H2S adsorbed on fluorinated wurtzite ZnO(0001), with 5.6 bridging F per nm², coverage 0.92 per nm², intact by r²SCAN+rVV10 (remark: the slab has an unscreened polarization field; at best metastable, as a reacted form is lower in r2SCAN+rVV10) => d_min(S_ads-Zn_surf) 2.46 angstrom, smallest H-acceptor separation among adsorbate-donated S-H···F hydrogen bonds 2.10 angstrom, largest Δr(S–H) upon adsorption 0.014 angstrom